First-principles data

With r²SCAN, we obtain for Al17O21N3 [P1] a centre of the most intense infrared absorption band of 491 cm-1, an absolute infrared intensity of the most intense band of 2121 km/mol, a total IR intensity of 34337 km/mol and a maximum polar-mode LO frequency ωLO of 984 cm-1.

Calculations on RbVO2(SO4)·3H2O [P2_1] with r²SCAN yield a centre of the most intense infrared absorption band of 3087 cm-1, an absolute infrared intensity of the most intense band of 1709 km/mol, a total IR intensity of 16427 km/mol and a maximum polar-mode LO frequency ωLO of 3704 cm-1.

Calculations on SnAu2BaSe4 [I222] with r²SCAN+rVV10 and r²SCAN yield a centre of the most intense infrared absorption band of 213 cm-1, an absolute infrared intensity of the most intense band of 217 km/mol, a total IR intensity of 852 km/mol and a maximum polar-mode LO frequency ωLO of 241 cm-1.

Calculations on CaSnP2O8 [C2/c] with r²SCAN yield a centre of the most intense infrared absorption band of 940 cm-1, an absolute infrared intensity of the most intense band of 2270 km/mol, a total IR intensity of 8623 km/mol and a maximum polar-mode LO frequency ωLO of 1226 cm-1.

With r²SCAN+U and HSE06, we obtain for CaMn(SeO4)2 [I-4m2] a centre of the most intense infrared absorption band of 833 cm-1, an absolute infrared intensity of the most intense band of 1926 km/mol, a total IR intensity of 5777 km/mol and a maximum polar-mode LO frequency ωLO of 964 cm-1.

Calculations on Yb2Ge2O7 pyrochlore with r²SCAN and HSE06 yield a centre of the most intense infrared absorption band of 402 cm-1, an absolute infrared intensity of the most intense band of 3438 km/mol, a total IR intensity of 8376 km/mol and a maximum polar-mode LO frequency ωLO of 714 cm-1.

Calculations on Mg3Te2Se [Cc] with r²SCAN+rVV10 and r²SCAN yield a centre of the most intense infrared absorption band of 244 cm-1, an absolute infrared intensity of the most intense band of 260 km/mol, a total IR intensity of 1632 km/mol and a maximum polar-mode LO frequency ωLO of 311 cm-1.

With r²SCAN+rVV10 and r²SCAN, we obtain for CuBiCaSe3 [P2_1/m] a centre of the most intense infrared absorption band of 153 cm-1, an absolute infrared intensity of the most intense band of 450 km/mol, a total IR intensity of 2202 km/mol and a maximum polar-mode LO frequency ωLO of 214 cm-1.

With PBEsol+U, we obtain for rutile-type NiF2 a centre of the most intense infrared absorption band of 432 cm-1, an absolute infrared intensity of the most intense band of 320 km/mol, a total IR intensity of 640 km/mol and a maximum polar-mode LO frequency ωLO of 539 cm-1.

Calculations on V2BiLaO8 [I-4m2] with r²SCAN yield a centre of the most intense infrared absorption band of 751 cm-1, an absolute infrared intensity of the most intense band of 5761 km/mol, a total IR intensity of 14465 km/mol and a maximum polar-mode LO frequency ωLO of 937 cm-1.

Calculations on CoS2C2N2 [C2/m] with r²SCAN+rVV10 and PBEsol+U yield a centre of the most intense infrared absorption band of 2185 cm-1, an absolute infrared intensity of the most intense band of 1082 km/mol, a total IR intensity of 1622 km/mol and a maximum polar-mode LO frequency ωLO of 2198 cm-1.

With r²SCAN, we obtain for Na3InP2O8 [C2/m] a centre of the most intense infrared absorption band of 944 cm-1, an absolute infrared intensity of the most intense band of 2029 km/mol, a total IR intensity of 7636 km/mol and a maximum polar-mode LO frequency ωLO of 1196 cm-1.

With r²SCAN and HSE06, we obtain for SrCuSi4O10 [P4/ncc] a centre of the most intense infrared absorption band of 1000 cm-1, an absolute infrared intensity of the most intense band of 2456 km/mol, a total IR intensity of 12031 km/mol and a maximum polar-mode LO frequency ωLO of 1294 cm-1.

Calculations on Ca10V6O25 [P-6] with r²SCAN yield a centre of the most intense infrared absorption band of 826 cm-1, an absolute infrared intensity of the most intense band of 8166 km/mol, a total IR intensity of 28482 km/mol and a maximum polar-mode LO frequency ωLO of 934 cm-1.

Calculations on BeCdSn2As4 [I-42m] with r²SCAN+rVV10 and r²SCAN yield a centre of the most intense infrared absorption band of 494 cm-1, an absolute infrared intensity of the most intense band of 406 km/mol, a total IR intensity of 1539 km/mol and a maximum polar-mode LO frequency ωLO of 498 cm-1.

With r²SCAN, we obtain for K2SrP4O12 [I-4] a centre of the most intense infrared absorption band of 950 cm-1, an absolute infrared intensity of the most intense band of 3481 km/mol, a total IR intensity of 10693 km/mol and a maximum polar-mode LO frequency ωLO of 1329 cm-1.

With r²SCAN+rVV10 and r²SCAN, we obtain for K3SiTe3 [C2/m] a centre of the most intense infrared absorption band of 351 cm-1, an absolute infrared intensity of the most intense band of 180 km/mol, a total IR intensity of 857 km/mol and a maximum polar-mode LO frequency ωLO of 363 cm-1.

Calculations on Ca3Na2Si3O10 [C2/c] with r²SCAN yield a centre of the most intense infrared absorption band of 918 cm-1, an absolute infrared intensity of the most intense band of 1625 km/mol, a total IR intensity of 10396 km/mol and a maximum polar-mode LO frequency ωLO of 1061 cm-1.

Calculations on YLa3O6 [Ia-3] with r²SCAN yield a centre of the most intense infrared absorption band of 265 cm-1, an absolute infrared intensity of the most intense band of 3918 km/mol, a total IR intensity of 9055 km/mol and a maximum polar-mode LO frequency ωLO of 551 cm-1.

Calculations on TlCuAsO4 [C2/c] with r²SCAN and HSE06 yield a centre of the most intense infrared absorption band of 852 cm-1, an absolute infrared intensity of the most intense band of 489 km/mol, a total IR intensity of 3383 km/mol and a maximum polar-mode LO frequency ωLO of 900 cm-1.

Calculations on Mn2Te3O8 [C2/c] with r²SCAN+U and HSE06 yield a centre of the most intense infrared absorption band of 693 cm-1, an absolute infrared intensity of the most intense band of 1215 km/mol, a total IR intensity of 9277 km/mol and a maximum polar-mode LO frequency ωLO of 768 cm-1.

Calculations on FeY2SbO7 [Imma] with r²SCAN+U and HSE06 yield a centre of the most intense infrared absorption band of 394 cm-1, an absolute infrared intensity of the most intense band of 1580 km/mol, a total IR intensity of 9782 km/mol and a maximum polar-mode LO frequency ωLO of 778 cm-1.

With r²SCAN, we obtain for ZnCdSeS [P3m1] a centre of the most intense infrared absorption band of 250 cm-1, an absolute infrared intensity of the most intense band of 320 km/mol, a total IR intensity of 908 km/mol and a maximum polar-mode LO frequency ωLO of 330 cm-1.

Calculations on V2PdO6 [C2/c] with r²SCAN yield a centre of the most intense infrared absorption band of 637 cm-1, an absolute infrared intensity of the most intense band of 4843 km/mol, a total IR intensity of 11600 km/mol and a maximum polar-mode LO frequency ωLO of 986 cm-1.

Calculations on MnNiAg2O4 [P2/m] with r²SCAN+U and PBEsol+U yield a centre of the most intense infrared absorption band of 435 cm-1, an absolute infrared intensity of the most intense band of 1695 km/mol, a total IR intensity of 4938 km/mol and a maximum polar-mode LO frequency ωLO of 660 cm-1.

Calculations on Rb2MoAs2O9 [P-1] with r²SCAN yield a centre of the most intense infrared absorption band of 766 cm-1, an absolute infrared intensity of the most intense band of 1814 km/mol, a total IR intensity of 8606 km/mol and a maximum polar-mode LO frequency ωLO of 979 cm-1.

Calculations on BaGeTeO6 [P-6c2] with r²SCAN yield a centre of the most intense infrared absorption band of 524 cm-1, an absolute infrared intensity of the most intense band of 2150 km/mol, a total IR intensity of 5378 km/mol and a maximum polar-mode LO frequency ωLO of 734 cm-1.

Calculations on monoclinic trirutile Ta2CrO6 with r²SCAN+U and HSE06 yield a centre of the most intense infrared absorption band of 323 cm-1, an absolute infrared intensity of the most intense band of 1980 km/mol, a total IR intensity of 14581 km/mol and a maximum polar-mode LO frequency ωLO of 880 cm-1.

With r²SCAN+U and HSE06, we obtain for Ni2PdO4 [Cmmm] a centre of the most intense infrared absorption band of 542 cm-1, an absolute infrared intensity of the most intense band of 1225 km/mol, a total IR intensity of 3510 km/mol and a maximum polar-mode LO frequency ωLO of 661 cm-1.

Calculations on AgSbS3 [R-3] with r²SCAN+rVV10 and r²SCAN yield a centre of the most intense infrared absorption band of 251 cm-1, an absolute infrared intensity of the most intense band of 733 km/mol, a total IR intensity of 1405 km/mol and a maximum polar-mode LO frequency ωLO of 336 cm-1.

Calculations on 2H delafossite CoAgO2 with r²SCAN+U yield a centre of the most intense infrared absorption band of 594 cm-1, an absolute infrared intensity of the most intense band of 1184 km/mol, a total IR intensity of 1474 km/mol and a maximum polar-mode LO frequency ωLO of 711 cm-1.

Calculations on K3YB2O6 [Pnnm] with r²SCAN yield a centre of the most intense infrared absorption band of 1203 cm-1, an absolute infrared intensity of the most intense band of 3152 km/mol, a total IR intensity of 9511 km/mol and a maximum polar-mode LO frequency ωLO of 1338 cm-1.